dissociation of gaseous FeBr2(CO) into FeBr2 and CO; ωB97M-V//ωB97X-D3(BJ) (remark: not checked against measurements); bond dissociation energy at 0 K: 0.50 eV
boron-doped wurtzite AlN (12.5% of cation sites), zero stress, one Al42B6N48 special quasirandom structure (SQS); r2SCAN+rVV10; mean Born effective charge of Al (perpendicular to c): 2.53 e; mean Born effective charge of Al (along c): 2.70 e; mean Born effective charge of B (perpendicular to c): 2.32 e; mean Born effective charge of B (along c): 2.33 e; mean Born effective charge of N (perpendicular to c): -2.51 e; mean Born effective charge of N (along c): -2.66 e
Ni5Ga3 (Cmmm), with lattice parameters ordered a < b; r²SCAN (remark: not checked against measurements); share of the Fermi surface area (open sheets): 98 %; share of the Fermi surface area (closed electron pockets): 1 %
cubic In2O3, O(i)–O(i) complex, most stable geometry for each charge state; HSE (remark: the supercell may bias an open shell's anisotropy; not checked against measurements); change in formation energy at a hydrostatic volume change of -1.5% (charge +1, Fermi level at the valence band top): 295 meV; change in formation energy at a hydrostatic volume change of +1.5% (charge +1, Fermi level at the valence band top): -286 meV; change in formation energy at -2% biaxial strain in the (001) plane in the most favourable orientation (charge +1, Fermi level at the valence band top): 410 meV; change in formation energy at +2% biaxial strain in the (001) plane in the most favourable orientation (charge +1, Fermi level at the valence band top): -406 meV; change in formation energy at -1% strain under uniaxial stress along [110] in the most favourable orientation (charge +1, Fermi level at the valence band top): 19 meV; change in formation energy at +1% strain under uniaxial stress along [110] in the most favourable orientation (charge +1, Fermi level at the valence band top): -128 meV
bare Ru(0001), reaction SiMe2Cl2 → SiC2H6* + Cl* + Cl* (SiMe2Cl2 = dichlorodimethylsilane), 1.01 nm² cell; RPBE//r2SCAN+rVV10 (remark: r2SCAN+rVV10 missed its lab check on barriers); activation barrier (from the adsorbed state): 0.67 eV; transition-state energy (relative to the separated reactants): 1.20 eV
InGaZnO4 (amorphous, low density, 5.24 g/cm³), O atom (bonded to 1 In, 2 Ga and 1 Zn at 1.83 to 2.29 Å), defect-free, melt-quenched sample 3; LAK on r2SCAN geometries (remark: such values missed their lab check; a learned potential made the glass); quadrupole coupling C_Q of ¹⁷O: -3.30 MHz
Sc–Tc pair (neutral atoms, isolated), lowest electronic state found, relative to the separated-atom limit; scalar-relativistic MP2 (remark: not checked against measurements); interaction energy (0.9 Å apart): 172.8 eV; interaction energy (1 Å apart): 101.7 eV; interaction energy (1.1 Å apart): 59.83 eV; interaction energy (1.2 Å apart): 34.01 eV; interaction energy (2 Å apart): -3.102 eV
OH-terminated amorphous TiO2 (4.1 OH nm⁻²), H2O adsorbed on a full inhibitor layer of butanethiol (bound by BuSH + OH* → C4H9S* + H2O; 2.7 per nm²), cell footprint 1.46 nm²; transition-state theory on rev-vdW-DF2//r2SCAN+rVV10 (remark: r2SCAN+rVV10 missed its lab check on layers' densities and losses; one patch of a glass that a learned potential made); Arrhenius activation energy of molecular desorption (250 °C): 0.64 eV; log10 of the rate constant of molecular desorption in s⁻¹ (150 °C): 8.2; log10 of the rate constant of molecular desorption in s⁻¹ (250 °C): 9.7; log10 of the rate constant of molecular desorption in s⁻¹ (350 °C): 10.7; log10 of the rate constant of molecular desorption in s⁻¹ (450 °C): 11.3
α-cristobalite SiO2(101) with 4.9 Cl per nm², O atom (bonded to Si and Cl of the surface) of reacted atomic O (turned into ClO (with Cl from the slab, on Si)), coverage 0.61 per nm²; r2SCAN on r2SCAN+rVV10 geometries (remark: other products may be lower; less sure, as electrons probably drifted into a level that the hole pulls down); Bader charge of O (with the core hole, counting its charge): -0.62 e; adsorbate's gain of Bader electrons with the core hole (which overstates the charge transfer): 0.57
OH-covered Cu2O(100) (5.6 bridging OH per nm²), a model for native Cu oxide, reaction [C6H6N]* + Ru(EtCp)2 → EtCp* + [C6H6N]Ru(EtCp) (Ru(EtCp)2 = bis(ethylcyclopentadienyl)ruthenium) at a full inhibitor layer of aniline (bound by aniline + OH* → C6H6N* + H2O; 4.2 per nm²), 1.43 nm² periodic slab, gas held at 10 Pa; transition-state theory on rev-vdW-DF2//r2SCAN+rVV10 (remark: not checked against measurements; a surface atom is drawn up, over an unknown barrier; from a constrained structure, not a true saddle; with estimated vibrations); log10 of the rate constant of the reaction from the adsorbed state in s⁻¹ (250 °C): -36.6
tetragonal (P42/nmc) ZrO2 with Sc on 6.25% of the cation sites and compensating vacancies on 1.56% of the O sites, clamped to the polar phase's (001) plane at -1% biaxial strain, in its own lowest orientation, one quasi-random Zr30Sc2O63 cell; r2SCAN+rVV10 (remark: this method missed its lab check); energy relative to the polar Pca21 film: 9.1 meV per formula unit
Si(001)-(2×1)-Cl surface, one C atom located just below the surface reaction site, reaction H2(g) + Cl* → H* + HCl(g) (exchange with a surface group; the two bonds swap partners) at a surface Si atom, cell cross-section 2.36 nm² parallel to the surface; HSE06-D3(BJ)//r2SCAN+rVV10 (remark: not checked against measurements); activation barrier (from the adsorbed state): 1.91 eV; transition-state energy (relative to the separated reactants): 1.86 eV; reverse barrier (from the adsorbed products): 1.34 eV
gaseous ZrCpF⁻, quartet, anion of: (cyclopentadienyl)fluorozirconium; ωB97M-V//ωB97X-D3(BJ) (remark: a ground state's spin is unsure); electronic energy of the doublet relative to the quartet: -0.08 eV
electron-impact ion-pair formation from gas-phase MnI(CO)4 producing MnI(CO)3⁻ and CO⁺; PBE0-D3(BJ)//ωB97X-D3(BJ) (remark: not checked against measurements; the double hybrid and the other functionals disagree); thermochemical threshold energy at 0 K: 12.95 eV
CuAl2 (I4/mcm), Ge(Al); PBEsol on r2SCAN geometries (remark: not checked against measurements); solution energy (against bulk Ge and bulk Al): 0.27 eV
monoclinic (P21/c) Hf0.5Zr0.5O2 where Nb occupies 12.5% of the cation sites and N occupies 6.25% of the anion sites, zero stress, one Hf14Zr14Nb4O60N4 special quasirandom structure (SQS); HSE06 on r2SCAN+rVV10 geometries (remark: not checked against measurements); energy relative to the polar Pca21 phase: -77.3 meV per formula unit
hydroxylated (010) surface of β-Ga2O3 with terminal and bridging OH densities of 5.8 and 5.8 nm⁻², respectively, reaction OH* + MeSO3H → O3SMe* + H2O (surface group's replacement), cell cross-section 1.37 nm² parallel to the surface; ωB97M-V//r2SCAN+rVV10 (remark: not checked against measurements); adsorption energy before reaction (negative if bound): -1.08 eV; reaction energy (from the separated reactants to the separated products): -1.01 eV; reaction energy (from the separated reactants to the adsorbed products, before desorption): -1.74 eV; desorption energy of the gaseous product: 0.74 eV
reaction MoCl5(g) + 2 SiHCl3(g) + 9/2 H2(g) → MoSi2(s) + 11 HCl(g); ωB97M-V with measured sublimation enthalpies and rev-vdW-DF2's formation energy of the solid (remark: this method missed its lab check); reaction enthalpy at 298 K: 2.04 eV
Ti–O bond cleavage in Ti(OH)3-OTi(OH)3 (a cluster model of TiO2) by F⁻ in aqueous solution, extra explicit waters: 3, etchant: 1 M, path: new group binds to the metal first; PBE0-D3(BJ)/SMD//B3LYP-D4 (remark: this method missed its lab check; the change with temperature is unreliable; the metal has fewer neighbors than in many solids, so may react far more easily than its film; the metal may hold too few waters; ωB97M-V's barriers on metals are below measured ones; forms with a further bridge, which can be much lower, were left out); log10 of the Eyring rate per bond in s⁻¹ (80 °C, 1 mol/L of etchant): 6.4
a-SiN:H ([H] = 20 at.%, cell composition Si44N62H26), reaction Si-N + HF → Si-F + H-N of one molecule with one Si-N bond, scission of a representative 1.8 Å bond, with 4 N around the attacked silicon and 3 Si around the leaving nitrogen, whose other bonds lie 113° and 140° from it; PBE0-D3(BJ) on r2SCAN+rVV10 geometries (remark: not checked against measurements; the glass is a bond-switching model); energy of the molecule beside the bond before it reacts (relative to the free gas and the empty glass): -0.20 eV
Hf0.5Zr0.5O2 (Pca2₁) doped with Ti at 6.25% of the cation sublattice, (001) thin film under -1% biaxial strain, one quasirandom Hf15Zr15Ti2O64 supercell; DFT-LDA (remark: not checked against measurements); calculated band gap (counting any defect levels): 3.06 eV
BH3* on Ir(211); optB88-vdW//rev-vdW-DF2 (remark: the same calculation in rev-vdW-DF2 missed its lab check; some starts fell apart, so it may be short-lived); adsorption energy (negative if bound): -2.20 eV
loss of F⁺ from gas-phase CFClBrI⁺ leaving neutral CClBrI; ωB97M-V//ωB97X-D3(BJ) (remark: not checked against measurements); dissociation energy at 0 K: 12.14 eV
gaseous AlH(vinyl), name: hydrido(vinyl)aluminium; B2GP-PLYP-D3(BJ)//ωB97X-D3(BJ) (remark: not checked against measurements); vertical ionization energy: 7.42 eV; adiabatic ionization energy: 6.59 eV; vertical electron affinity: 0.55 eV; adiabatic electron affinity: 0.96 eV; anion vertical detachment energy: 1.28 eV
a-In–Ga–Zn–O with cation ratio In:Ga:Zn = 10:1:1, O atom (neighbours In at 2.17 Å (which has 5 O), In at 2.18 Å (7 O), In at 2.23 Å (5 O), In at 2.32 Å (6 O); 2.79 Å from the defect) at an O vacancy holding one H (charge +1; as H on metal; the missing O was bonded to 3 In; nearest metals In at 2.1 Å, In at 2.2 Å, In at 2.3 Å, In at 3.5 Å and In at 3.8 Å); r²SCAN (remark: not checked against measurements; a learned potential made the glass; without the cell's charged background, about 0.2 eV higher per unit of positive charge; with the core hole its sign may differ); initial-state O 1s binding-energy shift (relative to its element's mean in the defect-free film): 0.32 eV; initial-state O 1s binding-energy shift (relative to the same atom without the defect): 0.40 eV
isolated Li atom dissolved in sp²-bonded a-BN, charge state +1, averaged over the lowest-energy site in each cell; r²SCAN (remark: this method missed its lab check; the glass is a bond-switching model); distance from Li to its nearest atom: 2.00 Å
amorphous Ga-Zn mixed oxide with a molar Ga-to-Zn ratio of 5:1, O atom (bonded to 1 Ga and 2 Zn; to 2 Ga and 2 Zn without the defect; 2.59 Å from the defect) at an O vacancy holding one H (charge -1; as H on metal; the missing O was bonded to 2 Ga and 2 Zn; nearest metals Ga at 1.4 Å, Ga at 1.7 Å, Ga at 2.1 Å, Ga at 3.0 Å and Ga at 3.6 Å); r²SCAN (remark: such values missed their lab check; a learned potential made the glass; metals trap two of the electrons, and in HSE06 such forms are almost never as stable as charge +1); quadrupole coupling C_Q of ¹⁷O: 5.09 MHz; field-gradient asymmetry η: 0.72
2H-WS2 (P63/mmc), Mn(i); r2SCAN+rVV10; distance from the Mn atom to its nearest neighbour, S (charge +1): 2.44 Å; distance from the Mn atom to its nearest neighbour, S (charge 0): 2.17 Å
gas-phase dissociation Et2O⁺ → CH3CH2OCH2⁺ + CH3, parent molecule: diethyl ether; ωB97M-V//ωB97X-D3(BJ) (remark: not checked against measurements); dissociation energy at 0 K: 1.07 eV
Al3Sc (Pm-3m), free-standing 0.72 nm thick (110) film, 5 atomic layers, both faces Al-terminated, with 4.2 O atoms/nm² adsorbed in an ordered layer on the top face, 300 K, current along [001]; RPBE on rescaled r2SCAN geometries (remark: not checked against measurements); ballistic conductance per width (Fermi level shifted by -0.2 eV): 4.04 G₀/nm; ballistic conductance per width (Fermi level shifted by -0.1 eV): 3.21 G₀/nm; ballistic conductance per width (Fermi level shifted by +0.1 eV): 3.86 G₀/nm; ballistic conductance per width (Fermi level shifted by +0.2 eV): 4.38 G₀/nm
the hcp Ru(0001) / C40 TaSi2(0001) junction, listed from the bottom up, matched at 3:1 surface cells, strained by up to 1%, close-packed rows parallel; GGA-PBEsol (remark: the same calculation in r2SCAN missed its lab check; an idealized interface); work of adhesion (between the lower Ru and the upper TaSi2): 5.56 J/m²
reaction Mo(N(CH3)2)(NH)* → Mo(N(CH3)2)* + NH* on Mo/N-terminated β-Mo2N(001); harmonic transition-state theory on rev-vdW-DF2 (remark: this method missed its lab check on barriers); log10 of the forward rate constant in s⁻¹ (200 °C): -2.5; log10 of the forward rate constant in s⁻¹ (300 °C): 0.2; log10 of the forward rate constant in s⁻¹ (400 °C): 2.1; log10 of the backward rate constant in s⁻¹ (300 °C, per site at unit coverages): 6.4